First-principles data

According to r2SCAN with HSE06 band edges, Pd_i in monoclinic ordered Sc0.125Al0.875N (space group Cm) (ordered alloy) (remark: a lower state may be missing; not converged with the cell's size) has a ZPL energy for electron capture by the +1 charge state of 3.49 eV, a structural relaxation energy after a defect of charge +1 captures an electron of 0.72 eV, an average phonon energy for electron capture in charge state +1 of 69 meV, a classical barrier height Eb for radiationless electron capture at defect charge +1 of 2.69 eV and an emission FWHM at room temperature for electron capture in charge state +1 of 0.56 eV.